Simulation summary

When the (110) surface of Rb2IrO2F4 [C2/m] (5.2 Å film) is calculated with r2SCAN meta-GGA, the highest spin moment of any atom is 0.357 Bohr magnetons.